Computed values

Crystal & System & Theory & Remark & Result \\
\hline
R-3c α-Ga$_{2}$O$_{3}$ with 1.56% In_Ga (In concentration 6.5×10²⁰ cm⁻³) & neutral dopants in a periodic supercell, undoped r2SCAN lattice parameters, without SOC & LAK on r2SCAN geometries & not checked against measurements & root-mean-square matrix element for electron scattering by dopants, multiplied by the cell volume, at wavevector transfer 0.59 Å⁻¹ and 1.04 eV from the band edge 24 eV Å³ \\
R-3c α-Ga$_{2}$O$_{3}$ with 1.04% F_O (F concentration 6.5×10²⁰ cm⁻³) & neutral dopants in a periodic supercell, undoped r2SCAN lattice parameters, without SOC & LAK on r2SCAN geometries & not checked against measurements & root-mean-square matrix element for electron scattering by dopants, multiplied by the cell volume, at wavevector transfer 0.59 Å⁻¹ and 1.04 eV from the band edge 48 eV Å³ \\
P-substituted SnO$_{2}$ (P42/mnm, 2.08% of the Sn sublattice, dopant concentration 5.7×10²⁰ cm⁻³) & neutral dopants in a periodic supercell, undoped r2SCAN lattice parameters, without SOC & LAK on r2SCAN geometries & not checked against measurements & root-mean-square matrix element for electron scattering by dopants, multiplied by the cell volume, at wavevector transfer 0.57 Å⁻¹ and 1.07 eV from the band edge 48 eV Å³ \\
InP (F-43m) with B on 6.25% of the In sites (1.2×10²¹ cm⁻³) & periodic array of neutral dopants, at the undoped r2SCAN+rVV10 lattice, no spin-orbit coupling & LAK on r2SCAN geometries & not checked against measurements & root-mean-square matrix element for electron scattering by dopants, multiplied by the cell volume, at wavevector transfer 1.07 Å⁻¹ and 0.81 eV from the band edge 63 eV Å³ \\
anatase TiO$_{2}$ (I41/amd) with Ce/(Ce+Ti) = 6.25% (1.8×10²¹ cm⁻³) & neutral dopants in a periodic supercell, undoped r2SCAN lattice parameters, without SOC & TASK on r2SCAN geometries & not checked against measurements & root-mean-square matrix element for electron scattering by dopants, multiplied by the cell volume, at wavevector transfer 0.66 Å⁻¹ and 0.12 eV from the band edge 63 eV Å³ \\
F-43m ZnSe containing 6.9×10²⁰ cm⁻³ of I_Se defects (3.12% of Se sites) & neutral dopants in a periodic supercell, undoped r2SCAN lattice parameters, without SOC & HSE06 on r2SCAN geometries & not checked against measurements & root-mean-square matrix element for electron scattering by dopants, multiplied by the cell volume, at wavevector transfer 0.55 Å⁻¹ and 1.38 eV from the band edge 8 eV Å³ \\
β-Ga$_{2}$O$_{3}$ (C2/m) with substitutional Se_O at a concentration of 3.2×10²¹ cm⁻³ (5.56% of O sites) & neutral dopant superlattice, 3 Ga nearest neighbors, 1 of them tetrahedrally coordinated, lattice fixed at the undoped r2SCAN value, without SOC & r2SCAN & not checked against measurements & root-mean-square matrix element for electron scattering by dopants, multiplied by the cell volume, at wavevector transfer 0.87 Å⁻¹ and 1.74 eV from the band edge 13 eV Å³ \\
CdTe (F-43m) with I on 3.12% of the Te sites (4.5×10²⁰ cm⁻³) & periodic array of neutral dopants, at the undoped r2SCAN+rVV10 lattice, no spin-orbit coupling & r2SCAN & not checked against measurements & root-mean-square matrix element for electron scattering by dopants, multiplied by the cell volume, at wavevector transfer 0.48 Å⁻¹ and 1.21 eV from the band edge 9 eV Å³ \\
HfS$_{2}$ (P-3m1) with 5.56% Cl substitution for S (1.7×10²¹ cm⁻³) & neutral dopants periodically arranged in the layered bulk, cell fixed to the undoped r2SCAN+rVV10 one, spin-orbit interaction omitted & HSE06 on r2SCAN+rVV10 geometries & not checked against measurements & root-mean-square matrix element for electron scattering by dopants, multiplied by the cell volume, at wavevector transfer 0.76 Å⁻¹ and 0.17 eV from the band edge 20 eV Å³ \\
α-Ga2O3 (R-3c) with Mo on 6.25% of the Ga sites (2.6×10²¹ cm⁻³) & periodic array of neutral dopants, at the undoped r2SCAN lattice, no spin-orbit coupling & HSE06 on r2SCAN geometries & not checked against measurements & root-mean-square matrix element for electron scattering by dopants, multiplied by the cell volume, at wavevector transfer 0.86 Å⁻¹ and 1.91 eV from the band edge 13 eV Å³ \\
cubic ZnS (F-43m) with I at 1.56% of the S positions and a dopant density of 4.0 × 10²⁰ /cm³ & neutral dopants in a periodic supercell, undoped r2SCAN lattice parameters, without SOC & TASK on r2SCAN geometries & not checked against measurements & root-mean-square matrix element for electron scattering by dopants, multiplied by the cell volume, at wavevector transfer 0.51 Å⁻¹ and 0.81 eV from the band edge 92 eV Å³ \\
F-43m BP containing 6.7×10²⁰ cm⁻³ of S_P defects (1.56% of P sites) & neutral dopants in a periodic supercell, undoped r2SCAN lattice parameters, without SOC & r2SCAN & not checked against measurements & root-mean-square matrix element for electron scattering by dopants, multiplied by the cell volume, at wavevector transfer 0.69 Å⁻¹ and 0.04 eV from the band edge 8 eV Å³ \\